Calculated properties

Compound	Space group	Method	Mass per unit volume [g/cm^3]	Energy above the lowest-energy combination of other phases [meV per atom]	Atomisation energy per atom [eV per atom]	lab value
orthorhombic BaLu₂S₄	No. 63	r2SCAN meta-GGA	5.89	34	5.59	BaLu2S4 (CaFe2O4 type, Pnma): density 5.99 g/cm³ (X-ray density)